DFT results

Q: What does r²SCAN+rVV10 give for Ba8Ti3Nb4O24 in P3m1?
A: The ρ_calc is 6.11 g cm⁻³, the signed distance to the hull of all other phases (positive above) is 23 meV atom⁻¹ and the cohesive energy of the solid is 6.62 eV atom⁻¹.

Task: estimate the r²SCAN+rVV10 result for HgBi2 in P-3m1.
Answer: ρ_calc 10.68 g cm⁻³, signed distance to the hull of all other phases (positive above) 59 meV atom⁻¹, cohesive energy of the solid 1.89 eV atom⁻¹ and Fermi-level density of states 0.28 per eV per atom

Q: What does r2SCAN give for Zn₂GeSiP₄ in I4̄, tetragonal?
A: The ρ_calc is 3.80 g cm⁻³, the signed distance to the hull of all other phases (positive above) is 0 meV atom⁻¹ and the cohesive energy of the solid is 3.48 eV atom⁻¹.

Task: estimate the r2SCAN result for CaCrO4 in I41/a.
Answer: ρ_calc 3.51 g cm⁻³, signed distance to the hull of all other phases (positive above) 27 meV atom⁻¹ and cohesive energy of the solid 5.31 eV atom⁻¹
In experiments on CaCrO4 (I41/amd), the density is 3.12 g/cm³.

Task: estimate the LDA result for Y₃SiN₂ in P6₃/mmc, hexagonal.
Answer: ρ_calc 5.36 g cm⁻³, signed distance to the hull of all other phases (positive above) 128 meV atom⁻¹ and Fermi-level density of states 0.17 per eV per atom

Task: estimate the r2SCAN result for LaPd₂Si₂ in I4/mmm, tetragonal.
Answer: ρ_calc 7.41 g cm⁻³, signed distance to the hull of all other phases (positive above) -45 meV atom⁻¹, cohesive energy of the solid 5.25 eV atom⁻¹ and Fermi-level density of states 0.46 per eV per atom

Q: What does r2SCAN give for Be35PdSe36 in Cm?
A: The ρ_calc is 4.17 g cm⁻³, the signed distance to the hull of all other phases (positive above) is 107 meV atom⁻¹ and the cohesive energy of the solid is 3.98 eV atom⁻¹.

Task: estimate the r²SCAN+rVV10 result for fcc Y (nonmagnetic calculation).
Answer: ρ_calc 4.51 g cm⁻³, cohesive energy of the solid 4.26 eV atom⁻¹ and Fermi-level density of states 1.599 per eV per atom
Experiment gives Y (P63/mmc) a cohesive energy of 98 kcal/mol (300 K). Experiment gives Y (hcp, P63/mmc) a density of 4.48 g/cm³ (293 K).

Task: estimate the r2SCAN result for CuMgVO4 in Cmcm.
Answer: ρ_calc 4.39 g cm⁻³, signed distance to the hull of all other phases (positive above) 19 meV atom⁻¹ and cohesive energy of the solid 5.37 eV atom⁻¹

Q: What does r²SCAN+rVV10 give for AsO₂ in Pnma, orthorhombic?
A: The ρ_calc is 4.24 g cm⁻³, the signed distance to the hull of all other phases (positive above) is 41 meV atom⁻¹ and the cohesive energy of the solid is 4.16 eV atom⁻¹.

Q: What does r2SCAN give for NbCoRu in Ama2, orthorhombic (nonmagnetic calculation)?
A: The ρ_calc is 10.06 g cm⁻³, the cohesive energy of the solid is 5.75 eV atom⁻¹ and the Fermi-level density of states is 1.446 per eV per atom.

Q: What does r2SCAN give for MgZnSn₂As₄ in I4̄, tetragonal?
A: The ρ_calc is 4.92 g cm⁻³, the signed distance to the hull of all other phases (positive above) is 7 meV atom⁻¹ and the cohesive energy of the solid is 2.96 eV atom⁻¹.

Q: What does r2SCAN give for raspite (PbWO4) in P21/c?
A: The ρ_calc is 8.31 g cm⁻³, the signed distance to the hull of all other phases (positive above) is -62 meV atom⁻¹ and the cohesive energy of the solid is 5.77 eV atom⁻¹.
In the lab, PbWO4 (P21/c) shows a density of 8.46 g/cm³ (raspite, natural mineral, specific gravity).

Task: estimate the r2SCAN result for Li₄Sc₂O₅ in R3m, rhombohedral.
Answer: ρ_calc 2.98 g cm⁻³, signed distance to the hull of all other phases (positive above) 83 meV atom⁻¹ and cohesive energy of the solid 5.42 eV atom⁻¹

Task: estimate the r²SCAN+rVV10 result for In3GaBi4 in P-43m.
Answer: ρ_calc 8.02 g cm⁻³, signed distance to the hull of all other phases (positive above) 85 meV atom⁻¹, cohesive energy of the solid 2.59 eV atom⁻¹ and Fermi-level density of states 0.55 per eV per atom

Q: What does r²SCAN+rVV10 give for ReP3 in Pnma?
A: The ρ_calc is 7.52 g cm⁻³, the signed distance to the hull of all other phases (positive above) is 11 meV atom⁻¹ and the cohesive energy of the solid is 5.04 eV atom⁻¹.
When ReP3 (phase not stated) is measured, the density is 7.3 g/cm³ (pycnometer).